DFT results

[harmonic transition-state theory on rev-vdW-DF2] bond-breaking step Rh(CH2CHCH2)3* → Rh(CH2CHCH2)2(CH2CHCH)* + hydrogen adatom on rhodium (211) with a preadsorbed CO density of 7.3 nm⁻², slab area 1.78 × 10⁻¹⁴ cm² per cell (remark: this method missed its lab check on clean surfaces' barriers; an adsorbed state may be short-lived; the barrier may be too high, as the path starts above the reactants' lowest state; may be too fast, as any rise to the separated fragments isn't counted): log10 of the forward rate constant in s⁻¹ (200 °C) = 5.0, log10 of the forward rate constant in s⁻¹ (300 °C) = 6.3, log10 of the forward rate constant in s⁻¹ (400 °C) = 7.2
[harmonic transition-state theory on optB88-vdW//rev-vdW-DF2] reaction Ru(acac)2(CO)2* → Ru(acac)(CO)2* + acac* on Ru(10-11), acac: acetylacetonate (remark: the same calculation in rev-vdW-DF2 missed its lab check on barriers): log10 of the forward rate constant in s⁻¹ (200 °C) = 11.2, log10 of the forward rate constant in s⁻¹ (300 °C) = 11.5, log10 of the forward rate constant in s⁻¹ (400 °C) = 11.7, log10 of the backward rate constant in s⁻¹ (300 °C, per site at unit coverages) = 0.5, log10 of the reaction probability per collision from the gas (300 °C) = 0.0
[harmonic transition-state theory on rev-vdW-DF2] SiH3N(CH3)2* → N(CH3)2* + SiH3* on CH2CHCH2-precovered (3.4 nm⁻²) Co/Si-terminated CoSi(100), slab area 1.17 × 10⁻¹⁴ cm² per cell (remark: this method missed its lab check on clean surfaces' barriers; an adsorbed state may be short-lived; it may split as it lands; the layer rearranges into a higher form than its reference, and a lower one may exist; only an estimate, as no saddle converged; may be too fast, as any rise to the separated fragments isn't counted): log10 of the forward rate constant in s⁻¹ (200 °C) = -3.8, log10 of the forward rate constant in s⁻¹ (300 °C) = -1.0, log10 of the forward rate constant in s⁻¹ (400 °C) = 0.9
[harmonic transition-state theory on rev-vdW-DF2] CH3OH(ads) → CH2OH(ads) + H(ads) on acetylacetonate-covered Ir(111) (1.9 ligands/nm²), 1.61 nm² cell, acac: acetylacetonate (remark: this method missed its lab check on clean surfaces' barriers): log10 of the forward rate constant in s⁻¹ (200 °C) = 7.5, log10 of the forward rate constant in s⁻¹ (300 °C) = 8.5, log10 of the forward rate constant in s⁻¹ (400 °C) = 9.3, log10 of the backward rate constant in s⁻¹ (300 °C, per site at unit coverages) = 6.8
[harmonic transition-state theory on RPBE//rev-vdW-DF2] surface reaction RuCl4* + Al* ⟶ RuCl3* + AlCl* over Al-terminated RuAl(100) with 14.9 nm⁻² of preadsorbed Al, slab area 1.07 × 10⁻¹⁴ cm² per cell (remark: an adsorbed state may be short-lived; the layer is metastable; the barrier may be too low, as DFT didn't follow the whole path; only an estimate, as no saddle converged; may be too fast, as any rise to the separated fragments isn't counted; further bonds break past the saddle): log10 of the forward rate constant in s⁻¹ (200 °C, per site at unit coverages) = 5.9, log10 of the forward rate constant in s⁻¹ (300 °C, per site at unit coverages) = 7.2, log10 of the forward rate constant in s⁻¹ (400 °C, per site at unit coverages) = 8.0
[harmonic transition-state theory on RPBE//rev-vdW-DF2] reaction MoH2Cp2* → MoH2(cyclo[CCHCHCHCH])(Cp)* + H* on Mo(110) precovered with 1.7 (Cp) per nm², slab area 1.75 × 10⁻¹⁴ cm² per cell (remark: an adsorbate's ring lies on the surface, and has nearly left its metal; may be too fast, as any rise to the separated fragments isn't counted): log10 of the forward rate constant in s⁻¹ (200 °C) = 3.8, log10 of the forward rate constant in s⁻¹ (300 °C) = 5.4, log10 of the forward rate constant in s⁻¹ (400 °C) = 6.5
[harmonic transition-state theory on RPBE//rev-vdW-DF2] CH3CH(CH3)NCCH3* → CH3C(CH3)NCCH3* + H* on the Al-terminated NiAl(100) surface: log10 of the forward rate constant in s⁻¹ (200 °C) = 3.6, log10 of the forward rate constant in s⁻¹ (300 °C) = 5.1, log10 of the forward rate constant in s⁻¹ (400 °C) = 6.3, log10 of the backward rate constant in s⁻¹ (300 °C, per site at unit coverages) = 8.2
[harmonic transition-state theory on RPBE//rev-vdW-DF2] elementary step CH3CH(CH3)CH3* → CH3CH(CH2)CH3* + H* on the Al/Cu-terminated η2-CuAl(001) surface, with cell axes ordered b < c < a (remark: the reactant is unbound in this method, so this means little): log10 of the forward rate constant in s⁻¹ (200 °C) = -3.9, log10 of the forward rate constant in s⁻¹ (300 °C) = -1.1, log10 of the forward rate constant in s⁻¹ (400 °C) = 0.8